Computed values

h-MgO (P63/mmc), (11-20) surface, 5.3 Å film | DFT (LDA) | conduction band minimum below the vacuum level 2.43 eV; vs measured: MgO (Fm-3m): electron affinity = 1 eV
GaSe (gallium monoselenide), sheet | DFT-PBEsol | conduction band minimum below the vacuum level 3.90 eV
rhombohedral ZnGeN2 (zinc germanium dinitride) (R3m), (11-20)-oriented surface, 8.0 Å film | DFT (LDA) | conduction band minimum below the vacuum level 5.33 eV
ZrO2 (P42/nmc), (100) surface, 10.8 Å film | LAK | conduction band minimum below the vacuum level 2.11 eV; vs measured: ZrO2 (phase not stated): electron affinity = 2.4 eV
Ba3P4 (Fdd2), (010) surface, 18.3 Å film | HSE06@PBE | conduction band minimum below the vacuum level 2.13 eV
orthorhombic Ga3P2As (Imm2), (010)-oriented surface, 17.5 Å film | HSE06@PBE | conduction band minimum below the vacuum level 4.01 eV
monoclinic Hf3Zr2S9Se (Cm), sheet, 2 layers | rVV10 | conduction band minimum below the vacuum level 5.35 eV
hexagonal ZrSiC2 (P6_3mc), (11-20)-oriented surface, 8.2 Å film | HSE06@PBE | conduction band minimum below the vacuum level 2.36 eV
hexagonal LiNbO2 (lithium niobite) (P6_3/mmc), (11-20)-oriented surface, 7.3 Å film | DFT (LDA) | conduction band minimum below the vacuum level 3.03 eV
InN (F-43m), (110) surface, 16.1 Å film | TPSS | conduction band minimum below the vacuum level 4.77 eV; vs measured: InN (P63mc): electron affinity = 5.8 eV
r-BN (R3m), sheet, 3 layers | DFT-PBEsol (remark: doubtful) | conduction band minimum below the vacuum level 1.80 eV; vs measured: BN (cubic, F-43m): electron affinity = -0.3 eV
CuPt-type InAlP2, (11-20)-oriented surface, 6.0 Å film | DFT-PBE | conduction band minimum below the vacuum level 5.00 eV
trigonal CuInSSe (P3m1), (11-20)-oriented surface, 6.0 Å film | DFT-PBE | conduction band minimum below the vacuum level 4.47 eV
SnSSe (C2/m), sheet, 2 layers | PBE+D3(BJ) | conduction band minimum below the vacuum level 5.25 eV
orthorhombic HfSnO4 (Cmmm), (100)-oriented surface, 13.4 Å film | DFT (LDA) | conduction band minimum below the vacuum level 6.21 eV
WMoS4, sheet | HSEsol (remark: doubtful: the step to a band edge, which was taken from another method's bands, may not hold here) | conduction band minimum below the vacuum level 5.85 eV